DFT results

| crystal | symmetry | case | functional | valence band maximum below the vacuum level [eV] |
|---|---|---|---|---|
| Cs₂SiH₂F₄ | C2/m | (010)-oriented surface, 5.9 Å slab | optB88-vdW | 5.8 |
| In4NP3 | P3m1 | (11-20) surface, 6.0 Å film | HISS | 6.0 |